Task: estimate the rev-vdW-DF2 result for an ordered monolayer of the carboxylic acid C7H5F9O2 (R-COOH → RCOO* + ½ H2, R = 1H,1H,2H,2H-perfluorohexyl) on bare Rh(111) (2.68 molecules per nm², 1 per cell) (remark: this kind of calculation missed its lab check; such tilts were far too large).
Answer: chain tilt with respect to the substrate normal 58 deg

Q: What does r²SCAN+rVV10 give for the band of the bend of CH bonded to two C, Pt and Ru (mixed with the twist of CH2 bonded to C and Ru; the 3rd highest in wavenumber of 8 such; one mode per cell) at the reacting site after the step Pt(MeCp)Me3 → C9H15Pt* + H* (Pt(MeCp)Me3 dissociates at a C-H bond of the ring's methyl) on clean (0001) surface of ruthenium (1.0 nm² cell) (remark: not checked against measurements; the product may have lower forms)?
A: The I$_{IR}$ per cell (E ⊥ surface) is 0.0 km/mol.

Task: estimate the DFT-r2SCAN result for an O atom (bonded to 4 In; 2.87 Å from the defect) at an O vacancy (charge +2; the missing O was bonded to 4 In; nearest metals In at 2.2 Å, In at 2.6 Å, In at 2.7 Å, In at 2.8 Å and In at 3.6 Å) in amorphous In$_{2}$O$_{3}$ (a-In$_{2}$O$_{3}$) (remark: such values missed their lab check; a learned potential made the glass; includes a lasting rearrangement of the glass; the sign means little, as η is near 1).
Answer: nuclear quadrupole coupling constant C_Q of ¹⁷O 1.13 MHz and electric field gradient asymmetry parameter 0.97

Task: estimate the DD-PBE0 on HSE06 geometries result for the complex formed by a Fe substitutional on Ga and a Mg substitutional on Ga in monoclinic gallium sesquioxide (charge +1, spin 3/2, on the Ga site with 6 O at a mean 2.00 Å and the Ga site with 6 O at a mean 2.00 Å, about C1 symmetry, nucleus: Ga with 6 O at 1.92 to 2.12 Å, 3.09 Å from the atom with the most spin) (remark: the ground state is unsure).
Answer: e²qQ/h for ⁶⁹Ga 18.0 MHz and net spin within the atom's Voronoi cell 0.003 electrons

Q: What does RPBE//r²SCAN+rVV10 give for the reaction Cu* + Cl* + H2(g) → Cu vacancy + CuH(g) + HCl(g) at a top Cu atom (originally bonded to 3 Cl) on (110) CuCl surface (1.60 nm² cell) (remark: r2SCAN+rVV10 missed its lab check on which materials etch; the whole slab distorted, so it may not be the real surface)?
A: The overall reaction energy per atom removed is 2.45 eV.

Q: What does RPBE give for carborundum in #186 (6H polytype, in tension along [10-10], other stresses relaxed)?
A: The true stress at 15% tensile strain is 46.2 GPa, the true stress at 17.5% tensile strain is 46.9 GPa, the true stress at 18.8% tensile strain is 46.0 GPa and the true stress at 20% tensile strain is 43.3 GPa.

Task: estimate the r²SCAN+rVV10 result for the reaction Mn* + 2 Cl* + CH3COOH(g) → Mn vacancy + MnCl(CH3COO)(g) + HCl(g) at a top Mn atom (originally bonded to 5 Cl) on (10$\bar{1}$4) MnCl$_{2}$ surface (1.58 nm² cell) (remark: this method missed its lab check on which materials etch).
Answer: overall reaction energy per atom removed 2.97 eV

Task: estimate the r²SCAN+rVV10 result for the band of the In-O stretch of O bonded to Al, Ga and In (mixed with the bend of OH bonded to Al and In; one mode per cell) at the reacting site before the step O-H* + O-AlMe2* → (O)2AlMe* + CH4 (earlier: AlMe3 monomer binds at O-H and loses Me as CH4) on amorphous InGaZnO$_{4}$ with a surface OH density of 6.9 nm⁻² (1.2 nm² cell) (remark: such values missed their lab check in r2SCAN+rVV10; one small patch, and a learned potential made the glass; noisy force constants; less sure, as it couples to atoms that were held).
Answer: vibrational frequency in the harmonic approximation 385 cm^-1

Q: What does r²SCAN ΔSCF on r²SCAN+rVV10 geometries give for an O atom (in a molecule with no bond to the surface; bonded to H and P; donating an H bond to O; one of 2 alike) of intact adsorbed BuPO3H2 on trimethylsilylated α-cristobalite SiO$_{2}$(101) (2.4 OSiMe3/nm², 2.4 OH/nm²) (coverage 0.61 per nm²) (remark: its lab check passed, but had no case like this; one of several forms of this termination)?
A: The O 1s core-level binding energy (CLBE, from the surface's pre-adsorption vacuum level, aligned to one measured peak) is 537.79 eV, the ΔE$_{B}$(O 1s) relative to the substrate line is 0.52 eV, the initial-state contribution to the substrate-referenced oxygen 1s binding-energy shift is 0.31 eV and the ΔBE_final(O 1s) vs. substrate peak is 0.21 eV.

Q: What does HSE06 ΔSCF on r²SCAN+rVV10 geometries give for a C atom (in a molecule with no bond to the surface; bonded to 2 H, N and C; C-N 1.46 Å, C-C 1.53 Å; one of 5 alike) of intact adsorbed Ta(NtBu)(NEt2)3 on β-Si3N4(0001) with 6.0 NH2 and 6.0 NH per nm² (coverage 0.67 per nm²) (remark: its lab check passed, but had no case like this)?
A: The C 1s core-level binding energy (CLBE, from the surface's pre-adsorption vacuum level, aligned to one measured peak) is 290.29 eV.

Q: What does DFT-PBEsol give for the band of the Mo-O stretch of O bonded to Mo (one mode per cell) at the reacting site after the step O-H* + MoO2Cl2 → O-MoO2Cl* + HCl on hydroxyl-terminated hexagonal La$_{2}$O$_{3}$(0001) with a surface OH density of 10.0 nm⁻² (1.2 nm² cell) (remark: not checked against measurements; one of several forms of this termination; the product may have lower forms; rough, from few k-points)?
A: The in-plane IR intensity per cell (x + y) is 68 km/mol.

Q: What does DFT-r2SCAN give for interstitial S in Ni2Al3 in P-3m1 (S takes a site of Ni and pushes that atom out, under 1 bar each of H2S and H2, if no compound forms) (remark: not checked against measurements; the lowest interstitial has a host atom off its site, which may take a high barrier to reach; in the undisturbed crystal it would dissolve less, bind to vacancies more strongly and perhaps move faster)?
A: The log10 of the sulfur solubility (atoms per host atom) at 100 °C is -22.8, the log10 of the sulfur solubility (atoms per host atom) at 400 °C is -13.5 and the log10 of the sulfur solubility (atoms per host atom) at 800 °C is -9.1.

Q: What does a mean-field microkinetic model on optB88-vdW//rev-vdW-DF2 (worse than guessing on published processes) give for thermal ALD of TiSi2 on Si/Ti-terminated C54-TiSi2(131) (axes a < b < c) from Ti(N(CH3)2)2Cl2, then SiH3CH3 (doses: 10 Pa for 2 s then 100 Pa for 10 s, with 5 s purges) (remark: this model missed its lab check; growth from the precursor alone may be false; the model has no sink for the precursor's carbon, so any that stays limits growth; saturation is unsure, as dense layers rebuild the surface; no growth of TiSi2, with solid C favoured; that may be false, as this functional puts deposition too far uphill)?
A: The net number of Si atoms deposited per unit area per cycle at 100 °C is 0.00 atoms/nm², the net number of Ti atoms deposited per unit area per cycle at 100 °C is 0.00 atoms/nm², the net number of Si atoms deposited per unit area per cycle at 200 °C is 0.00 atoms/nm², the net number of Ti atoms deposited per unit area per cycle at 200 °C is 0.00 atoms/nm², the net number of Si atoms deposited per unit area per cycle at 400 °C is 0.00 atoms/nm² and the net number of Ti atoms deposited per unit area per cycle at 400 °C is 0.00 atoms/nm².

Q: What does DFT-PBEsol give for CdTe in F-43m (in biaxial tension in (100), equal strains in the plane, free along its normal)?
A: The average biaxial true stress at 12% equibiaxial strain is 3.48 GPa, the average biaxial true stress at 14% equibiaxial strain is 3.96 GPa, the average biaxial true stress at 16% equibiaxial strain is 4.58 GPa and the average biaxial true stress at 18% equibiaxial strain is 5.18 GPa.

Task: estimate the DD-PBE0 on HSE06 geometries result for the complex formed by a S substitutional on O and a S substitutional on O in wurtzite zinc monoxide in #186 (charge +1, spin 1/2, about Cs symmetry, nucleus: S with 4 Zn at 2.27 to 2.34 Å, part of the defect and with the most spin, mean of 2 alike) (remark: this charge is never the stable one).
Answer: C$_{Q}$(³³S) -20.5 MHz and net spin within the atom's Voronoi cell 0.345 electrons

Q: What does binary-encounter-Bethe (BEB) theory on G0W0 levels//ωB97X-D3(BJ) give for gaseous PtF(acac) (name: (acetylacetonato)fluoroplatinum) (remark: not checked against measurements)?
A: The maximum of the total ionization cross section σ$_{ion}$(E) for electron collisions is 23.6 Å² and the electron energy at which the ionization cross section peaks is 82 eV.

Task: estimate the CCSD(T)//ωB97X-D3(BJ) result for the gas-phase dissociative electron attachment e⁻ + Ti(NMe2)(OH)3 → Ti(OH)3⁻ + NMe2 (remark: not checked against measurements).
Answer: reaction threshold energy from thermochemistry at 0 K 2.92 eV

Task: estimate the DFT-r2SCAN result for an H interstitial near where HfO$_{2}$ meets the (110) face of GaAs (0.2 Å into the GaAs from interface 2, the lower (110) face of GaAs against HfO2, bonded to 1 O at charge +1, bonded to 2 Hf at charge -1, Fermi level at the VBM of GaAs, against H2 molecules) (remark: one site in one model; not checked against measurements).
Answer: formation energy of the defect with charge q = +1 0.31 eV and formation energy of the defect with charge q = 0 1.42 eV

Q: What does LDA + Kubo-Greenwood on PBEsol geometries give for Mo$_{36}$Si$_{24}$N$_{40}$ (amorphous) (melt-quenched, atoms at rest) (remark: the same calculation in r2SCAN missed its lab check on glasses; the true value may be far higher, owing to localization; glasses richer in Si come out far too low; quenched so fast that a real film may be bonded otherwise; a learned potential made the glass)?
A: The residual resistivity is 369 μΩ-cm.

Task: estimate the r²SCAN on r²SCAN+rVV10 geometries result for MoSe$_{2}$ (2H polytype, P63/mmc) containing 6.7×10²⁰ Tc atoms per cm³ on 4.17% of its Mo lattice sites (bulk layered crystal, periodic array of neutral dopants, at the undoped r2SCAN+rVV10 lattice, site symmetry mm2, no spin-orbit coupling) (remark: not checked against measurements; another form is close in energy, and other methods may prefer it).
Answer: energy of the conduction valley at 0.25 of the way from K to H relative to the band edge in the undoped host 0.179 eV, variation with doping of E$_{c}$ − E$_{CBM}$ for the valley at 0.25 of the way from K to H 0.004 eV, energy of the K valence-band valley below the valence-band maximum in the undoped host 0.322 eV and doping-induced change in the energy separation between the valence band maximum and the valence valley at K -0.006 eV

Task: estimate the DFT-r2SCAN result for Ga substituting for Ti in amorphous Ti$_{42}$Si$_{8}$N$_{50}$ (mean over sites) (remark: not checked against measurements; a learned potential made the glass; only 2 sites gave a value; sites were chosen for an easy hop of the host's atom).
Answer: binding energy to a neighboring Ti vacancy (positive = attractive) 0.12 eV

Q: What does ωB97M-V/SMD//B3LYP-D4 give for NH$_{4}$⁺-assisted cleavage by F⁻ of the Si–Ge bond in a SiH(OH)$_{2}$-GeH$_{3}$ cluster representing SiGe in water (3 further explicit waters, etchant at 1 mol/L, its parts already together, associative path) (remark: this method missed its lab check)?
A: The electronic energy ΔE of the product complex referenced to the free reactants is -133.9 kJ mol⁻¹.

Task: estimate the r²SCAN-D4/SMD//B3LYP-D4 with 12 explicit outer waters result for aqueous complex formation ([Co(H$_{2}$O)$_{6}$]^2+ + C$_{5}$HF$_{6}$O$_{2}$^- = [Co(C$_{5}$HF$_{6}$O$_{2}$)(H$_{2}$O)$_{4}$]^+ + 2 H$_{2}$O) (ligand, in any protonation state: hexafluoroacetylacetonate) (remark: the same calculation in ωB97M-V/SMD missed its lab check; the method's mean absolute error on like measurements is 2.9 log units).
Answer: lg K for complex formation at 25 °C 7.4

Q: What does CCSD(T)//ωB97X-D3(BJ) give for the gas-phase ion-pair formation e⁻ + TiCp(NH2)2 → TiCp(NH2)⁺ + NH2⁻ + e⁻ (remark: not checked against measurements)?
A: The reaction threshold energy from thermochemistry at 0 K is 9.34 eV.

Q: What does DFT-PBEsol give for a 2-atom palladium nucleus on the clean RuO$_{2}$(110) surface (lowest form found, unreacted with the surface) (remark: the same calculation in r2SCAN+rVV10 missed its lab check; the slab's magnetism may be an artefact)?
A: The per-atom dissociation energy of the supported cluster into isolated adatoms is 0.35 eV, the energy to remove one atom from the cluster as an isolated adatom is 0.71 eV, the per-atom energy with the bulk metal as zero is 1.59 eV and the per-atom atomisation energy of the adsorbed cluster into gas-phase atoms, leaving the clean slab is 2.86 eV.

Task: estimate the DFT (LDA) result for a ZrSSe (S-Zr-Se from the bottom) on ZrS$_{2}$ bilayer in AbC AbC stacking (sites lettered from the bottom, anions in capitals, strained to a common lattice) (remark: not checked against measurements).
Answer: vdW gap d$_{vdW}$ (atomic plane to atomic plane) 2.766 Å, electrostatic potential offset between vacuum plateaus (top minus bottom) -38.9 mV, interlayer shear phonon frequency with the layers treated as rigid 20.8 cm^-1 and interlayer breathing mode frequency in the rigid-layer approximation 43.4 cm^-1

Q: What does vdW-DF2 give for SiMe3(NMe2) adsorbed on bare WC(0001), ending in W (coverage 1.14 per nm², reacted: split into SiC4H12N (on W), CH2 (on W) and H (on W), 1 Si-C and 1 C-H bonds opened) (remark: the same calculation in r2SCAN+rVV10 missed its lab check; other products may be lower)?
A: The reactive adsorption energy from the gas (negative if exothermic) is -1.65 eV.

Q: What does ωB97M-V/C-PCM//B3LYP-D4 give for the cleavage of the Si–N bond by aqueous H$_{2}$PO$_{4}$⁻ in the Si(CH$_{3}$)(OH)$_{2}$-NHSiH$_{3}$ cluster model of SiCN (3 further explicit waters, etchant at 1 mol/L, associative path) (remark: this method missed its lab check)?
A: The ΔG$_{RC}$ relative to isolated reactants (T = 25 °C) is 7.4 kJ mol⁻¹, the ΔG‡(TS1) vs. separated reactants (Si–O formation, 25 °C) is 70.8 kJ mol⁻¹, the free energy of the adduct intermediate relative to the isolated reactants at 25 °C is 17.4 kJ mol⁻¹, the Gibbs energy at 25 °C of the second transition state, where the silicon–nitrogen bond breaks, referenced to infinitely separated reactants is 23.2 kJ mol⁻¹ and the ΔG(separated reactants → product complex) at 25 °C is -7.3 kJ mol⁻¹.

Task: estimate the r²SCAN+rVV10 result for wurtzite Al$_{0.67}$Sc$_{0.33}$N(0001) sandwiched between short-circuited Ru(0001) electrodes (8 cation planes thick, ordered alloy with zigzag chains of the rarer cation, hcp Ru strained to fit the film, abrupt single-domain model, with 1 N added for each outermost cation at its top interface, polarized away from the top interface) (remark: not checked against measurements).
Answer: zero-field OOP polarization of the mid-film geometry (layered-hexagonal ref.) 100.8 μC/cm², electric displacement at the centre of the film 98.2 μC/cm², out-of-plane strain at the film centre with respect to bulk constrained to the same in-plane lattice -0.6 % and bulk ⟨Δz⟩ (mean out-of-plane polar cation–anion offset) 0.50 Å

Task: estimate the DFT-r2SCAN result for an O atom (bonded to 1 Ga and 2 Zn; 3.54 Å from the defect) at an O vacancy holding one H (charge -1; as H on metal; the missing O was bonded to 2 Ga and 2 Zn; nearest metals Zn at 1.8 Å, Zn at 2.2 Å, Ga at 2.7 Å, Ga at 3.1 Å and Ga at 3.4 Å) in In-Ga-Zn oxide (amorphous, 1:3:6 metal atomic ratio) (remark: not checked against measurements; a learned potential made the glass; it may ionize in a larger cell; metals trap two of the electrons, and in HSE06 such forms are almost never as stable as charge +1; without the cell's charged background, about 0.2 eV higher per unit of positive charge; with the core hole its sign may differ).
Answer: initial-state contribution to the O 1s binding energy shift from the average over O atoms in the defect-free film -0.20 eV and initial-state ΔBE(O 1s) vs. the same atom without the defect 0.19 eV

Q: What does LC-ωPBE give for Si dangling bond (Ge, O, Si back bonds) near the interface in HfO$_{2}$/SiO$_{2}$/Si$_{0.75}$Ge$_{0.25}$(001) strained to match Si (0.6 Å into the Si0.75Ge0.25 from interface 1, the upper (001) face of Si0.75Ge0.25 against SiO2, total charge 0, reaction: Si• + H2O → Si-OH + H) (remark: one path at one site in one model; the released atom ends up bonded, not free; an end point may not be fully relaxed; the path dips below its end; the products have a lower arrangement; not checked against measurements)?
A: The backward barrier is 0.79 eV.

Q: What does LC-ωPBE-D3(BJ)/SMD//B3LYP-D4 give for the H$_{3}$O⁺-promoted hydrolysis of the Si–N bond of the Si3N4 model cluster SiF$_{3}$-NHSiH$_{3}$ in water (4 further explicit waters, etchant at 1 mol/L, associative path) (remark: this method missed its lab check; the change with temperature is unreliable; probably too high, as the hydronium must stay beside the bond; ωB97M-V's Si-N barriers are far below those from measured etch rates)?
A: The log10 k (Eyring, per bond, k in s⁻¹, 80 °C, 1 M etchant) is 5.5 and the log10 k (Eyring, per bond, k in s⁻¹, 160 °C, 1 M etchant) is 5.1.